First-principles data

crystal; symmetry; method; shear modulus [GPa]; Young's modulus E [GPa]
Ruddlesden–Popper V2Sr3O7; I4/mmm, #139; r2SCAN+U; 77; 197
W2GaZn2Pb2AgO12; Ibca, #73; r2SCAN+U; 49; 129
MgBeSiS4; I-4; r2SCAN+rVV10; 26; 67
Ca2AgNi2V2O12As; P21/c, #14; r2SCAN+U; 43; 114
Mn2LiTe3; P6322, #182; r²SCAN; 18; 49
Sc2CaBC3; Cmcm, #63; r²SCAN; 57; 147
Be25MgTe26; P3, #143; r²SCAN; 40; 97
V3KSi2O9; P63/mmc, #194; r2SCAN+U; 64; 162
Zn(OH)2·H2O; P1, #1; r²SCAN; 13; 33
CuTiO3; P-1; r²SCAN; 64; 165
Tb3PS2; Immm, #71; r²SCAN; 60; 149
TaTi5Hf5CoCa4O28; P1, #1; r2SCAN+rVV10; 91; 231
KBaHfTaO6; F-43m; r²SCAN; 117; 291
Er2O6S; C2/c, #15; r²SCAN; 56; 148
Al2KGeAs; P2/m, #10; r2SCAN+rVV10; 32; 78
orthorhombic perovskite TlCaCl3; Pnma; r2SCAN+rVV10; 11; 30